## a-SiO2 functionalized with OH at 4.1 groups/nm², N atom (in C8H25N4Sn; bonded to 2 C and Sn; accepting an H bond from O) of reacted Sn(NMe2)4 (turned into C8H25N4Sn (with H from the slab, on O)), coverage = 0.69/nm2
r²SCAN ΔSCF on r²SCAN+rVV10 geometries results
remark: not checked against measurements; one small patch, and a learned potential made the glass; the surface is metastable, as it has a lower form; other products may be lower
ΔBE(N 1s) relative to N bound to 2 C and Sn in TDMASn vapor: 1.00 eV
initial-state contribution to the N 1s core-level shift relative to N bonded to 2 C and Sn in gas-phase Sn(NMe2)4: 1.61 eV
final-state (screening) part of the N 1s shift (relative to N bonded to 2 C and Sn in gaseous Sn(NMe2)4): -0.61 eV

## β-Si3N4(0001) surface with 6.0 NH2 and 6.0 NH groups per nm², N atom (in AlCl2H5HfN3; bonded to H, Al and Hf; donating an H bond to N) of the adsorbed product of the step Hf-N-H* + AlCl3 → Hf-N-AlCl2* + HCl (earlier: HfCl4 binds at N-H and loses Cl as HCl, then NH3 replaces the grafted group's Cl with NH2, releasing HCl (three times)), coverage = 0.67/nm2
PBEsol ΔSCF on r²SCAN+rVV10 geometries results
remark: not checked against measurements; the product may have lower forms
EB(N 1s) − EB(N 1s of N bonded to 3 H in gas-phase NH3): -5.71 eV